Calculated properties

1. In3Ga3S2Se4 (space group Cm), -3% uniaxial strain along [100]: r2SCAN+D3(BJ) electron effective mass 0.15 m_0
2. Na2Mn2AsSb (space group P4mm): PBE (remark: not the ground state) volume per atom 20 Å3/atom